| Crystal | Symmetry | Case | Theory | Result |
|---|---|---|---|---|
| TiPtCu4 | F-43m | +1.5% shear, axes [110] and [001] | HSE06 | density of electronic states g(E) within roughly 0.2 eV on either side of the Fermi level 0.228 states/eV per atom; E_strain 0.315 meV atom⁻¹; shear stress 0.673 GPa |
| InGa2AsSb2 | P3m1 | -3.6% biaxial strain in the (0001) plane | WC | density of electronic states g(E) within roughly 0.2 eV on either side of the Fermi level 0.121 states/eV per atom |